Simulation summary

With r2SCAN+rVV10, we obtain for Co₂GeLaSi in I4mm a DOS near EF (about ±0.2 eV) of 0.642 states/eV per atom.